The (010) surface of TaPt3 (space group Pmmn) (slab: large) was studied in the study of adsorption in BEEF-vdW (on RPBE's structures), where its BEEF-vdW ensemble uncertainty in the C adsorption energy equals 0.29 eV, its BEEF-vdW ensemble uncertainty in the O adsorption energy equals 0.19 eV and its BEEF-vdW ensemble standard deviation of E_ads(C) − E_ads(O) equals 0.43 eV.